DFT results

With WC, we obtain for LaBiAl2O6 (space group R32) a volume of 11 Å3/atom.